Simulation summary

| Formula | Space group | System | Functional | Remark | Shortest As nearest-neighbour distance [angstrom] | Maximum first-shell As–neighbour separation r_max [angstrom] |
|---|---|---|---|---|---|---|
| AsI3 | R-3 | +1.6% uniaxial strain along [1-100], other dimensions held | r²SCAN+D3(BJ) | doubtful | 2.660 | 3.253 |
| As5 Nb6 P1 | C2 | - | DFT-PBEsol | - | 2.582 | 2.624 |
| indium gallium arsenide (InGaAs2) | Cm | - | DFT-PBEsol | - | 2.436 | 2.650 |
| As3 In4 Sb1 | Cm | - | DFT-PBEsol | - | 2.629 | 2.682 |